Zn4Hf4Bi3Sb (I4mm) was studied in hybrid DFT (HSE06), where its E_form equals -0.27 eV/atom.